{"formula": "YScPd", "sg": "Pnma", "case": "(001) surface, 16.6 Å film", "xc": "r²SCAN", "electronic DOS in a window of about ±0.2 eV centered on the Fermi energy [states/eV per atom]": 1.144}
{"formula": "Hg2Yb", "case": "slab model of the (11-20) surface, about 10 Å thick", "xc": "HSE06", "remark": "doubtful", "electronic DOS in a window of about ±0.2 eV centered on the Fermi energy [states/eV per atom]": 0.665}
{"formula": "PdPtZrSc (110)", "sg": "F-43m", "case": "4.6 Å film", "xc": "HSE06", "electronic DOS in a window of about ±0.2 eV centered on the Fermi energy [states/eV per atom]": 0.668}
{"formula": "SnTi3", "case": "slab model of the (110) surface, about 10 Å thick", "xc": "GGA-PBEsol", "electronic DOS in a window of about ±0.2 eV centered on the Fermi energy [states/eV per atom]": 1.349}
{"formula": "ZnSc2 (100)", "sg": "I4/mmm", "case": "6.5 Å film", "xc": "GGA-PBEsol", "electronic DOS in a window of about ±0.2 eV centered on the Fermi energy [states/eV per atom]": 1.270}
{"formula": "Rh2FeTi3 (101)", "sg": "P4/mmm", "case": "11.2 Å film", "xc": "r²SCAN", "electronic DOS in a window of about ±0.2 eV centered on the Fermi energy [states/eV per atom]": 0.708}
{"formula": "Ni2Si", "sg": "Pmmn", "case": "(010) surface, 5.6 Å film", "xc": "rev-vdW-DF2", "electronic DOS in a window of about ±0.2 eV centered on the Fermi energy [states/eV per atom]": 0.681}
{"formula": "Au3Pd3Sc (10-11)", "sg": "R-3", "case": "11.8 Å film", "xc": "r2SCAN+SOC", "electronic DOS in a window of about ±0.2 eV centered on the Fermi energy [states/eV per atom]": 0.419}